{"formula": "beta-Si3N4", "sg": "P63/m", "case": "Se on N's site, 2c (on the threefold axis) N site, charge -1, no free-carrier scattering, averaged over directions", "xc": "r2SCAN + T-matrix and Boltzmann transport", "remark": "this method missed its lab check on dopants that give free carriers; the defect's scattering is probably a little low; may not be converged in the phonon mesh; this method makes the pure crystal's conductivity far too high; a defect's relative effect may be much too large", "threshold defect concentration (lowering the lattice thermal conductivity at 300 K by 10%) [cm⁻³]": 2.8e+18, "threshold defect concentration (lowering the lattice thermal conductivity at 300 K by 50%) [cm⁻³]": 4.4e+19}
{"formula": "3C-carborundum", "case": "point defect Na(C), charge state +2, 1 unpaired electron, off-center Na, free-carrier scattering neglected", "xc": "HSE06 (partly with r2SCAN force constants) + T-matrix and Boltzmann transport", "remark": "the same calculation in r2SCAN missed its lab check on dopants that give free carriers; the defect's scattering is probably a little low; leaves out scattering by the defect's spin or reorientation; from a small supercell, whose images affect the defect strongly; rough, as an atom is too loosely held to be harmonic", "threshold defect concentration (lowering the lattice thermal conductivity at 300 K by 10%) [cm⁻³]": 2.6e+18, "threshold defect concentration (lowering the lattice thermal conductivity at 300 K by 50%) [cm⁻³]": 4e+19}
{"formula": "zinc-blende ZnSe", "sg": "F-43m", "case": "In on Zn's site, charge +1, no free-carrier scattering", "xc": "r2SCAN + T-matrix and Boltzmann transport", "remark": "this method missed its lab check on dopants that give free carriers; the defect's scattering is probably a little low", "threshold defect concentration (lowering the lattice thermal conductivity at 300 K by 10%) [cm⁻³]": 7e+19}
{"formula": "β-gallia", "sg": "No. 12", "case": "vanadium-for-gallium substitution, direction-averaged, octahedral Ga position, defect charge +2, carrier scattering of phonons omitted", "xc": "r2SCAN + T-matrix and Boltzmann transport", "remark": "this method missed its lab check on dopants that give free carriers; the defect's scattering is probably a little low; the change in the bonds probably reaches beyond the atoms calculated", "threshold defect concentration (lowering the lattice thermal conductivity at 300 K by 10%) [cm⁻³]": 4.1e+19, "threshold defect concentration (lowering the lattice thermal conductivity at 300 K by 50%) [cm⁻³]": 7e+20}
{"formula": "hexagonal gallium mononitride", "case": "point defect Au(Ga), defects of charge -2, no scattering by free electrons or holes, mean over crystal directions", "xc": "PBEsol (partly with r2SCAN force constants) + T-matrix and Boltzmann transport", "remark": "the same calculation in r2SCAN missed its lab check on dopants that give free carriers; the defect's scattering is probably a little low; from a small supercell, whose images affect the defect strongly; rough, as an atom is too loosely held to be harmonic", "threshold defect concentration (lowering the lattice thermal conductivity at 300 K by 10%) [cm⁻³]": 1.9e+18, "threshold defect concentration (lowering the lattice thermal conductivity at 300 K by 50%) [cm⁻³]": 3.3e+19}
{"formula": "zinc blende GeSi", "sg": "No. 216", "case": "point defect C(i), ordered configuration, +1 charge state, spin moment 1 μ_B, carrier scattering excluded", "xc": "PBEsol (partly with r2SCAN force constants) + T-matrix and Boltzmann transport", "remark": "the same calculation in r2SCAN missed its lab check on dopants that give free carriers; leaves out scattering by the defect's spin or reorientation; from a small supercell, whose images affect the defect strongly; the real, disordered material conducts heat much less well", "threshold defect concentration (lowering the lattice thermal conductivity at 300 K by 10%) [cm⁻³]": 1.4e+18, "threshold defect concentration (lowering the lattice thermal conductivity at 300 K by 50%) [cm⁻³]": 3.7e+19}